DFT results

Formula & Symmetry & Case & Theory & Result & measured \\
\hline
La4O4(O2)3 & C2/m & - & hybrid DFT (HSE06) & computed bandgap energy 1.5 eV & - \\
B$_{16}$Cs$_2$F$_{24}$N$_{16}$Si$_3$Sn$_5$ & No. 1 & - & hybrid DFT (HSE06) & heat of formation -2.1 eV per atom & - \\
Bi$_3$Sb$_6$Te & No. 160 & - & r²SCAN+rVV10 & signed spin polarisation of the current (majority +, minority −) 0.00 %; rms Fermi velocity 8.00 10⁵ m/s; minimum directional plasma frequency 3.51 eV; resistivity–MFP product 19.4 10⁻¹⁶ Ω m²; ρ$_{0λ}$ along the optimal transport axis 16.3 10⁻¹⁶ Ω m²; ρλ along the worst axis 31.5 10⁻¹⁶ Ω m² & - \\
Ba$_2$O$_8$Si$_3$ & No. 4 & - & Boltzmann equation in r²SCAN & ratio of coherence conductivity κ$_c$ to total lattice thermal conductivity κ$_L$ at room temperature (BTE with the r2SCAN functional) 28.00 %; mean relative phonon linewidth at room temperature (r2SCAN) 3.0 % & - \\
Cu$_4$S$_5$SeSi$_2$ & No. 8 & - & DFT (r2SCAN) & average volume per atom 18 Å³/atom & - \\
Al$_2$BaGe$_2$ & No. 139 & - & DFT (r2SCAN) & shear modulus μ 24 GPa; Young's modulus (Y) 62 GPa & - \\
Hf$_3$O$_8$Zr & No. 121 & - & DFT (r2SCAN) & computed minimum direct band gap 5.06 eV & - \\
B$_2$CaO$_8$Si$_2$ & No. 147 & - & DFT (r2SCAN) & bulk modulus B$_0$ 131 GPa & B2CaO8Si2 (danburite, Pnma): bulk modulus 113.6 GPa (single crystal, isothermal, K' fixed at 4, single-crystal X-ray diffraction) \\
orthorhombic Ruddlesden–Popper La$_4$Ni$_3$O$_{10}$ & No. 64 & - & DFT (r2SCAN) & computed bandgap energy 0.0 eV & - \\
O$_4$SiV$_2$ & No. 227 & - & r²SCAN+U & net magnetic moment μ 0.0 Bohr magnetons per atom & - \\
Se$_2$Te & No. 13 & temperature: 300, bands: hse06, carriers: holes, doping: 19 & AMSET without the carriers' screening of phonons (r²SCAN's bands fitted to HSE06's, with spin-orbit coupling) & p-type Seebeck coefficient S (10¹⁹ cm⁻³, 300 K, AMSET) 294 μV/K; (S²σ)_max for hole doping (AMSET, T = 300 K) 7.3 μW/(cm K²); maximum p-type power factor along the best axis at room temperature from AMSET 9.1 μW/(cm K²); thermoelectric power factor (PF) anisotropy ratio, best/worst axis, with hole doping optimized for the best axis (AMSET, T = 300 K) 1.4; peak p-type ZT at room temperature with an assumed lattice thermal conductivity 0.20 & - \\
GdMnNi$_2$Sb$_2$ & No. 122 & - & DFT (r2SCAN) & shear modulus μ 47 GPa; Young's modulus (Y) 122 GPa & - \\